Calculated properties

Li5AsSe4 (P21/m) by HSE -> computed least direct gap 0.74 eV